Computed values

Ca3AgSn2 (Pnma) was studied in r2SCAN meta-GGA, where its volume per atom equals 28.5 A^3/atom. Within r2SCAN meta-GGA, Ti₃Ru₄Sn (Pmmm) is found to have a volume per atom of 14.9 A^3/atom. CuF (I4₁/amd) was studied in r2SCAN meta-GGA, where its volume per atom equals 13.8 A^3/atom. Within r2SCAN meta-GGA, SrCa₆Sn₃N₂ (Cmmm) is found to have a volume per atom of 24.8 A^3/atom.